Simulation summary

According to r²SCAN, the (110) face of Li₃SbS₄ (lithium thioantimonate) (Pmn2₁) has a specific surface energy of 0.25 J/m².
At the RPBE level, the ScIr₅(131) surface (Cmmm) shows a DFT-RPBE adsorption energy E_ad of molecularly adsorbed CO₂ of -0.61 eV.
According to r²SCAN, the BaSr(O₂)₂(100) surface (C2/m) has an ionization potential (IP) of 4.79 eV.
According to DD-r2SCANH, NOClF₄ (I4cm) has an E_g^dir − E_g (DD-r2SCANH) of 0.00 eV.
According to r²SCAN, Mo₂GaC MAX phase (P6₃/mmc) has a V/N of 13.2 Å³/atom.
According to r²SCAN, the Pt₂PdSi(011) surface (Pnma) has a r2SCAN molecular adsorption energy of H₂O of -0.45 eV.
According to HSE06, as a correction to r2SCAN+rVV10, the (110) surface of LiInTe2 (I-42d) has an ionization energy I from DFT-HSE06 of 6.01 eV and an electron affinity χ of the lowest-energy surface calculated with HSE06 of 3.54 eV.
According to r2SCAN+U, CaCr(PO4)2 (C2/m) has an E_f of -2.64 eV per atom.
According to GGA-PBEsol, PtGe2 (Pnnm) has a D_calc of 10.80 g/cm^3, a decomposition energy ΔE_d (compound minus competing phases) of -11 meV atom⁻¹ and a density of states at the Fermi energy of 0.34 per eV per atom.
According to the study of a defect in HSE06 (with r2SCAN's lattice and size correction), a Nb interstitial in R-niobium(V) oxide has a HSE06-calculated depth ΔE of the deepest defect level from the closer of E_c and E_v of 1.24 eV.
At the r²SCAN level, Ni₆SiAs (P4/mmm) shows an E_f of -0.28 eV per atom.
According to r²SCAN, the neutral Te vacancy in Mg₂Cd₂Te₃Se (P-4m2) has a net magnetic moment of the vacancy supercell relative to the pristine supercell of 0.00 μB.
According to r2SCAN+U, Mn₂VO₅ (Pnma) has a calculated minimum direct band gap of 0.53 eV.
According to a fit to the RPA's screening (on r2SCAN's bands), WTeO₆ (P2₁/c) has a screening parameter μ of 1.36 Å⁻¹.
At the r²SCAN level, Mn₂Ni (I4/mmm) shows an E_f of -0.19 eV per atom.
According to RPBE, the Zr₄SiC₂(0001) surface (P6₃/mmc) (slab: large) has a DFT (RPBE) adsorption energy for H* of -1.25 eV, a DFT (RPBE) adsorption energy for N* of -2.48 eV and a DFT-RPBE ΔΔE_ads(H − N) of 1.233 eV.
According to r2SCAN+U+rVV10, NaNiIO6 (P312) has a calculated energy gap of 1.96 eV.
At the r2SCAN+rVV10 level, MgSn₂Sb₂ (Cmc2₁) shows a net magnetization of 0.00 μ_B/atom.
According to r²SCAN, Ni₃Ir₂ (R-3m) (non-spin-polarized) has an E_f of 0.08 eV per atom.
At the r2SCAN+rVV10 level, the Tb₂AgZn(103) surface (P4/mmm) shows an electron work function of 3.44 eV.
At the r²SCAN level, the Lu₅Pd₂Bi(001) surface (I4/mcm) shows an electron work function of 3.79 eV.
At the r²SCAN level, PuNi₂Ga (Pmma) shows an E_f of -0.44 eV per atom.
At the r2SCAN+rVV10 level, the ErCu₄Ag(210) surface (F-43m) shows a specific surface energy of 1.95 J/m².
According to a hydrogen-like model (on r2SCAN+rVV10's band mass), substitutional Na on the Ba site in Ba₃SiO (Pnma) (remark: a hydrogen-like estimate) has an E_A − E_V of 0.01 eV and a deepest defect level measured from the nearest band edge of 0.01 eV.